| Crystal | Case | Method | Remark | Result |
|---|---|---|---|---|
| GaN(0001) with 0.75 ML OH + 0.25 ML H2O on the surface Ga atoms | reaction O-H* + Hf(NMe2)4 → O-Hf(NMe2)3* + HNMe2 (with further changes of bonds; Hf(NMe2)4 = tetrakis(dimethylamido)hafnium), 1.05 nm² supercell, gas pressure 10 Pa | transition-state theory on HSE06-D3(BJ)//r2SCAN+rVV10 | r2SCAN+rVV10 missed its lab check on sticking probabilities; a lower path may exist; a lower, reacted state exists; other bonds change too; the polar slab has an unscreened field; the slab has a lower form | decadic logarithm of the reverse reaction rate constant, k in s⁻¹, at 250 °C -0.3 |
| amorphous HfO2 surface with an OH density of 6.7 nm⁻² | reaction O-H* + Hf(NMe2)4 → O-Hf(NMe2)3* + HNMe2 (Hf(NMe2)4 = tetrakis(dimethylamido)hafnium) at a full inhibitor layer of 1-hexyne (bound by BuCCH + OH* → C6H9* + H2O; 5.0 per nm²), less one molecule per cell,, 1.19 nm² supercell, gas pressure 10 Pa | transition-state theory on rev-vdW-DF2//r2SCAN+rVV10 | not checked against measurements; a surface atom is drawn up, over an unknown barrier; an unconfirmed saddle; one patch of a glass that a learned potential made; with estimated vibrations | activation energy of the reaction from the adsorbed state, from the local Arrhenius slope at 250 °C 1.73 eV; log k (base 10, k in s⁻¹) for the surface reaction from the adsorbed state at 250 °C -6.8; decadic logarithm of the reverse reaction rate constant, k in s⁻¹, at 250 °C 7.8; log10 of the reactive uptake coefficient at 250 °C -20.3 |
| methyl-terminated amorphous SiO2 with residual OH (2.8 Si-CH3 and 1.4 OH per nm²), a model of SiOCH | reaction O-H* + Ru(EtCp)(dmpd) → O-Ru(dmpd)* + EtCpH (Ru(EtCp)(dmpd) = (2,4-dimethylpentadienyl)(ethylcyclopentadienyl)ruthenium), 1.45 nm² supercell, gas pressure 10 Pa | transition-state theory on ωB97M-V//r2SCAN+rVV10 | r2SCAN+rVV10 missed its lab check on sticking probabilities; one patch of a glass that a learned potential made; the slab may have a lower form | common logarithm of the net per-site reaction rate in s⁻¹ at 150 °C, competition from other reactions ignored -19.0; common logarithm of the net per-site reaction rate in s⁻¹ at 250 °C, competition from other reactions ignored -14.6; common logarithm of the net per-site reaction rate in s⁻¹ at 350 °C, competition from other reactions ignored -11.7; common logarithm of the net per-site reaction rate in s⁻¹ at 450 °C, competition from other reactions ignored -9.9 |
| amorphous Al2O3 surface with an OH density of 7.2 nm⁻² | reaction [C7H5O2]* + MoCl5 → Cl* + [C7H5O2]MoCl4* at a full inhibitor layer of benzoic acid (bound by PhCOOH + OH* → C7H5O2* + H2O; 4.5 per nm²), 1.11 nm² supercell, gas pressure 10 Pa | transition-state theory on rev-vdW-DF2//r2SCAN+rVV10 | not checked against measurements; from a constrained structure, not a true saddle; one patch of a glass that a learned potential made; the slab has a lower form; with estimated vibrations | activation energy of the reaction from the adsorbed state, from the local Arrhenius slope at 400 °C 4.03 eV; log k (base 10, k in s⁻¹) for the surface reaction from the adsorbed state at 400 °C -19.8; log10 of the reactive uptake coefficient at 400 °C -33.8 |
| amorphous WO3 with an OH density of 4.1 nm⁻², as a model of native W oxide | reaction Mo(PhEt)2 → Mo(PhEt)* + PhEt (Mo(PhEt)2 = bis(ethylbenzene)molybdenum), 1.46 nm² supercell | r2SCAN+rVV10 | this method missed its lab check on barriers; a lower path may exist; from a constrained structure, not a true saddle; its electronic state is in doubt; one patch of a glass that a learned potential made | TS energy relative to separated reactants -0.69 eV |
| adsorbate-free (010) face of NiSi (Miller indices referred to the Pnma cell with b shortest) | reaction [C4H9S]* + Ru(tmm)(CO)3 → [C4H9S]Ru(tmm)(CO)2* + CO (Ru(tmm)(CO)3 = tricarbonyl(trimethylenemethane)ruthenium) at a full inhibitor layer of butanethiol (bound by BuSH → C4H9S* + H*; 4.4 per nm²), 1.13 nm² supercell | r2SCAN+rVV10 | not checked against measurements; the slab has a lower form | energy of the adsorbed products relative to the separated reactants 1.35 eV; ΔE_rxn (separated reactants → separated products) 2.07 eV |
| bare Cu(111) | tricarbonyl(trimethylenemethane)ruthenium adsorbed on a full inhibitor layer of 1-hexene (bound by BuCHCH2 → C6H11* + ½ H2; 2.7 per nm²), 1.48 nm² cell | transition-state theory on r2SCAN+rVV10 | not checked against measurements; with estimated vibrations | Arrhenius parameter E_a of molecular desorption at 250 °C 0.64 eV; log10 of the prefactor of molecular desorption in s⁻¹ at 250 °C 17.6; log10 of the first-order rate constant for molecular desorption in s⁻¹ at 150 °C 9.9; log10 of the first-order rate constant for molecular desorption in s⁻¹ at 250 °C 11.4; log10 of the first-order rate constant for molecular desorption in s⁻¹ at 350 °C 12.4 |
| wurtzite CoO(0001) with 5.7 bridging OH per nm² (a model of cobalt's native oxide) | reaction C2H5O* + H2O → EtOH + OH* at a full inhibitor layer of ethanol (bound by EtOH + OH* → C2H5O* + H2O; 5.7 per nm²), 1.40 nm² cell, gas at 10 Pa | transition-state theory on optB88-vdW//r2SCAN+rVV10 | r2SCAN+rVV10 missed its lab check on layers' densities and losses; includes a rearrangement of the surface; the reference surface relaxed to a lower form; this method nearly closes the oxide's gap | activation energy of the reaction from the adsorbed state, from the local Arrhenius slope at 250 °C 0.58 eV; log k (base 10, k in s⁻¹) for the surface reaction from the adsorbed state at 250 °C 7.8 |
| model ruthenium native oxide, disordered RuO2 on Ru(0001), OH density 3.8 per nm² | reaction Ru(chd)(CO)3 → RuC9H8O3* (in which its C bonds to the surface's O; Ru(chd)(CO)3 = tricarbonyl(1,3-cyclohexadiene)ruthenium), 1.57 nm² supercell | optB88-vdW//r2SCAN+rVV10 | r2SCAN+rVV10 missed its lab check on barriers; a lower, reacted state exists; its electronic state is in doubt; one patch of a glass that a learned potential made | activation barrier from the adsorbed state 0.27 eV |
| bare Ir(111) | tetrakis(dimethylamido)hafnium adsorbed on a full inhibitor layer of aniline (bound by aniline → aniline*; 1.3 per nm²), less one molecule per cell,, 1.59 nm² cell | r2SCAN+rVV10 | - | shortest distance from the molecule's Hf to the surface's Ir 2.84 angstrom; Hf height of the precursor above the pristine layer's top heavy atom 0.3 angstrom; total Bader charge of the adsorbed molecule 0.36 e |
| bare Pt(111) | reaction HfCp(NMe2)3 → Hf(NMe2)3* + C5H5* (HfCp(NMe2)3 = (cyclopentadienyl)tris(dimethylamido)hafnium), 1.07 nm² cell | rev-vdW-DF2//r2SCAN+rVV10 | not checked against measurements; its electronic state is in doubt | ΔE_r for forming the adsorbed products from the non-interacting reactants, with the surface annealed -3.48 eV |
| clean W(110) | reaction [C6H6N]* + AlCl3 → Cl* + [C6H6N]AlCl2* at a full inhibitor layer of aniline (bound by aniline → C6H6N* + ½ H2; 2.7 per nm²), 1.48 nm² supercell, gas pressure 10 Pa | transition-state theory on optB88-vdW//r2SCAN+rVV10 | not checked against measurements; the product can fall back, so it assumes a further step that takes 1 s; with estimated vibrations | common logarithm of the net per-site reaction rate in s⁻¹ at 150 °C, competition from other reactions ignored -5.3; common logarithm of the net per-site reaction rate in s⁻¹ at 250 °C, competition from other reactions ignored -4.3; common logarithm of the net per-site reaction rate in s⁻¹ at 350 °C, competition from other reactions ignored -3.6 |
| clean Ru(0001) | bis(acetylacetonato)dicarbonylruthenium adsorbed on a full inhibitor layer of bis(dimethylamino)dimethylsilane (bound by SiMe2(NMe2)2 → SiC6H17N2* + ½ H2; 1.9 per nm²), 1.57 nm² supercell, gas pressure 10 Pa | transition-state theory on r2SCAN+rVV10 | not checked against measurements; with estimated vibrations | log₁₀ of the equilibrium fractional surface coverage of the undissociated molecule at 250 °C, reactions excluded -8.2 |
| bare TiN(100) | reaction MoO2(acac)2 → C10H13MoO6* + H* (by C-H scission, on the surface's metal atoms; MoO2(acac)2 = bis(acetylacetonato)dioxomolybdenum), 1.78 nm² cell | r2SCAN+rVV10 | crowded by its periodic images | Bader net atomic charge of the reacting C at the saddle point -0.03 e; Bader net atomic charge of the reacting H at the saddle point -0.30 e |
| clean Ta(110) | reaction HfCl4 → HfCl3* + Cl* at a full inhibitor layer of aniline (bound by aniline → C6H6N* + ½ H2; 2.4 per nm²), less one molecule per cell,, 1.23 nm² supercell, gas pressure 10 Pa | transition-state theory on r2SCAN+rVV10 | not checked against measurements; with estimated vibrations | activation energy of the reaction from the adsorbed state, from the local Arrhenius slope at 250 °C 0.55 eV; log10 of the forward prefactor in s⁻¹ at 250 °C, with the adsorbed state as the initial state 13.1; log k (base 10, k in s⁻¹) for the surface reaction from the adsorbed state at 250 °C 7.8; decadic logarithm of the reverse reaction rate constant, k in s⁻¹, at 250 °C 11.9; log10 of the forward rate per site in s⁻¹ at 250 °C, ignoring the reverse reaction 4.1 |
| clean (001) surface of C54-type TiSi2 | reaction Ru(EtCp)(dmpd) → Ru(EtCp)* + dmpd* (Ru(EtCp)(dmpd) = (2,4-dimethylpentadienyl)(ethylcyclopentadienyl)ruthenium), 1.57 nm² supercell | r2SCAN+rVV10 | not checked against measurements; the slab has a lower form | energy of the adsorbed products relative to the separated reactants -3.35 eV |
| clean Mo(110) | reaction ZnEt2 → ZnEt* + Et* (ZnEt2 = diethylzinc) at a full inhibitor layer of butanethiol (bound by BuSH → C4H9S* + ½ H2; 5.9 per nm²), 1.54 nm² supercell | optB88-vdW//r2SCAN+rVV10 | not checked against measurements; from a constrained structure, not a true saddle; the inhibitors move aside, over an unknown barrier; the top may be a constrained point on the way into the layer | TS energy relative to separated reactants 1.70 eV; transition-state energy difference between the inhibited and uninhibited surfaces (inhibited − uninhibited, each at its best site) 3.36 eV |
| Si0.5Ge0.5(100) with OH on each dimer's Si and H on its Ge, on alternate sides of the row | reaction O-[C3H9Si]* + HfCl4 → O-HfCl3* + [C3H9Si]Cl at a full inhibitor layer of (dimethylamino)trimethylsilane (bound by SiMe3(NMe2) + H* → SiC3H9* + C2H7N; 3.3 per nm²), less one molecule per cell,, 1.22 nm² supercell | ωB97M-V//r2SCAN+rVV10 | not checked against measurements; one random arrangement of the alloy | TS energy relative to separated reactants 0.94 eV; activation barrier from the adsorbed state 2.28 eV; energy of the adsorbed products relative to the separated reactants 0.04 eV; ΔE_rxn (separated reactants → separated products) -0.03 eV |
| clean molybdenum (110) versus OH-terminated amorphous Ta2O5 (4.7 OH/nm²) | initial uptake of bis(cyclopentadienyl)dihydridomolybdenum with no inhibitor, precursor pressure at the surface 10 Pa | transition-state theory on rev-vdW-DF2//r2SCAN+rVV10 (no better than guessing on published processes) | this method missed its lab check on sticking probabilities; first steps on ideal surfaces, not a film's selectivity; one patch of a glass that a learned potential made; the slab has a lower form; this approach missed its lab check on selectivity; uptake on Mo(110) may be too high; uptake on Ta2O5 may be too low | log10 of the Mo(110)/Ta2O5 uptake rate ratio at 150 °C 7.8; log10 of the Mo(110)/Ta2O5 uptake rate ratio at 250 °C 7.3; log10 of the Mo(110)/Ta2O5 uptake rate ratio at 350 °C 6.9 |
| amorphous Si3N4 with 4.3 NH2 and 4.3 NH per nm² | reaction N-H* + HfCl4 → N-HfCl3* + HCl at a full inhibitor layer of pinacolborane (bound by HBpin + H* → BC6H12O2* + H2; 1.7 per nm²), 1.16 nm² cell | r2SCAN+rVV10 | an unconfirmed saddle; one patch of a glass that a learned potential made; the slab has a lower form | Hf–N distance between the reacting atoms in the transition state 2.09 angstrom; shorter reacting N–H bond distance at the saddle point 1.47 angstrom; longer reacting N–H bond distance at the saddle point 4.25 angstrom; Hf–Cl distance between the reacting atoms in the transition state 3.75 angstrom; H–Cl distance between the reacting atoms in the transition state 1.44 angstrom |
| hydroxylated hexagonal La2O3(0001), with 10.0 OH per nm² | reaction MoCl5 → MoCl4* + Cl* at a full inhibitor layer of aniline (bound by aniline + OH* → C6H6N* + H2O; 3.3 per nm²), less one molecule per cell,, 1.20 nm² cell, gas at 10 Pa | transition-state theory on optB88-vdW//r2SCAN+rVV10 | not checked against measurements; a product has no bond to the surface, and might desorb; a surface atom is drawn up, over an unknown barrier; from a constrained structure, not a true saddle; other bonds change too; the slab has a lower form; the surface has many forms, and lower ones may exist; with estimated vibrations | decadic logarithm of the reverse reaction rate constant, k in s⁻¹, at 400 °C 6.8 |
| clean tungsten-terminated WC(0001) | reaction MoCl5 → MoCl4* + Cl* at a full inhibitor layer of (dimethylamino)trimethylsilane (bound by SiMe3(NMe2) → SiC4H12N* + CH3*; 1.1 per nm²), 0.88 nm² supercell | r2SCAN+rVV10 | not checked against measurements; other bonds change too | energy of the adsorbed products relative to the separated reactants -4.84 eV |
| hydroxylated w-ZnO(0001) with 5.6 bridging OH nm⁻² | reaction O-H* + Ru(EtCp)2 → O-Ru(EtCp)* + EtCpH (Ru(EtCp)2 = bis(ethylcyclopentadienyl)ruthenium), 1.08 nm² supercell | rev-vdW-DF2//r2SCAN+rVV10 | r2SCAN+rVV10 missed its lab check on barriers; a higher saddle may lie on the way; the polar slab has an unscreened field | activation barrier from the adsorbed state 1.87 eV; TS energy relative to separated reactants 1.02 eV |
| amorphous Ta2O5 with 4.7 OH per nm², carrying the product of Ru(PhEt)(Et-chd) → RuC8H12* + C8H10* (and then C8H10 leaves to the gas) | reaction Ru(Et-chd)* + H2 → Ru(H2)* + Et-chd (with the co-reactant's H-H bond parted), 1.27 nm² supercell | optB88-vdW//r2SCAN+rVV10 | not checked against measurements; one patch of a glass that a learned potential made; the precursor's own reaction is doubtful; the slab has a lower form | ΔE_rxn (separated reactants → separated products) 1.10 eV |